Calculated properties

threefold-coordinated Si atom bonded to two Si and one O, close to the interface of HfO2/SiO2 on Si(001), 0.5 Å into the Si from interface 4, the lower (001) face of Si against SiO2, total charge 0, reaction: Si-H → bare Si + H on a nearby anion; HISS (remark: one path at one site in one model; the products have a lower arrangement; the same calculation in HSE06 missed its lab check); reverse barrier 0.09 eV; E_FS − E_IS 2.84 eV
a regular Si-O bond near the interface of HfO2/SiO2 on Si0.75Ge0.25(001) strained to Si, 0.5 Å into the amorphous SiO2 from interface 1, the upper (001) face of Si0.75Ge0.25 against SiO2, total charge 0, reaction: Si-O + H2 → Si-H + H-O; DFT-r2SCAN (remark: one path at one site in one model; may include a change elsewhere in the stack; not checked against measurements); reverse barrier 0.90 eV
near-interface trivalent silicon (two Si back bonds, one O back bond), Al2O3 on Si(001), 0.6 Å into the Si from interface 1, the upper (001) face of Si against Al2O3, total charge 0, reaction: Si• + NH3 → Si-NH2 + H; HISS (remark: one path at one site in one model; the bonds that change differ from those named; the released atom ends up bonded, not free; not checked against measurements); reverse barrier 0.39 eV
H-terminated Ge(111), reaction SnH4(g) + H* → SnH3* + H2(g) (exchange with a surface group; the two bonds swap partners) at a surface Ge atom, 1.25 nm² surface cell; HSE06-D3(BJ)//r2SCAN+rVV10 with a ωB97M-V cluster correction (remark: not checked against measurements; other bonds change too; the product isn't quite the equation's); reverse reaction barrier relative to the adsorbed product state 1.66 eV
a Si dangling bond (backed by three C) near the interface of SiO2 on the polar faces of 4H-SiC (model 3), 0.6 Å into the 4H-SiC from interface 1, the Si face, (0001), of 4H-SiC against SiO2, total charge 0, reaction: Si• + H2 → Si-H + H; DFT-HSE06 (remark: one path at one site in one model; the released atom ends up bonded, not free; this method missed its lab check); reverse barrier 2.21 eV
Si0.5Ge0.5(100)-(2×1) slab with every dimer atom bonded to a single Cl, etch step (*Ge)(*Si)SiCl2 + HCl(g) → (*Si)SiCl3 + *GeH (HCl breaking the Si-Ge back bond; once the site has reacted with 1 HCl), 1.22 nm² surface cell; HSE06-D3(BJ)//r2SCAN+rVV10 (remark: r2SCAN+rVV10 missed its lab check on barriers; includes the strain of a crowded layer; one random arrangement of the alloy; other bonds change too); reverse barrier 0.77 eV
Nb(110) with 3.3 F/nm² on the terrace, etch step *NbOF + *F → NbOF2(g) (the Nb is an adatom, and takes F from the terrace), 1.23 nm² surface cell; rev-vdW-DF2//r2SCAN+rVV10 (remark: not checked against measurements; a higher saddle may lie on the way; its electronic state is in doubt; the product is barely a minimum); activation energy of the reverse reaction, measured from the adsorbed products 0.03 eV
clean Ge0.875Sn0.125(001)-(2×1) strained to Ge (−1.9%), reaction BH3(g) → BH2* + H* (dissociative adsorption) at the two atoms of one dimer (bare Ge and bare Ge), 2.56 nm² surface cell; rev-vdW-DF2//r2SCAN+rVV10 (remark: r2SCAN+rVV10 missed its lab check on barriers; one random arrangement of the alloy; other bonds change too); reverse barrier 0.17 eV
H/Si(110) at a coverage of one H on every top-layer Si atom, etch step (*Si)SiF3 + HF(g) + NH3(g) → *SiH + NH3(g) + SiF4(g) (HF breaking the last Si-Si back bond, with NH3 as the proton's relay; once the site has reacted with 2 HF), 1.25 nm² surface cell; RPBE//r2SCAN+rVV10 (remark: r2SCAN+rVV10 missed its lab check on barriers; may include the relief of strain in an etched pit); activation energy of the reverse reaction starting from the adsorbed products 3.32 eV
a Ge dangling bond (backed by two Si and one Ge) near the interface of SiO2 on relaxed Si0.25Ge0.75(001), 1.4 Å into the Si0.25Ge0.75 from interface 1, total charge +1, reaction: Ge-H + H on an anion → bare Ge + H2; DFT-r2SCAN (remark: one path at one site in one model; the same calculation in HSE06 missed its lab check); reverse barrier 0.43 eV
clean Si(001)-2×1, strained by +3.0% in its plane, reaction Ga (adatom) + Si (top layer) → Ga (top layer) + Si (adatom) (an adatom's exchange into the top layer), 2.51 nm² cell; rev-vdW-DF2//r2SCAN+rVV10 (remark: not checked against measurements; a bare dimer is flat rather than buckled in some state; its electronic state is in doubt; on this stretched face a flat dimer may be lower); reverse barrier 1.20 eV
Ru(0001) clean surface, reaction Ta(NMe2)5 → Ta(NMe2)4* + NMe2* (dissociative adsorption), 1.01 nm² surface cell; r2SCAN+rVV10 (remark: this method missed its lab check on barriers; crowded by its periodic images; other bonds change too); reverse barrier 0.58 eV